* SrGe$_2$V$_2$O$_8$ (P-3c1): PBE+U volume per atom 16.4 Å^3/atom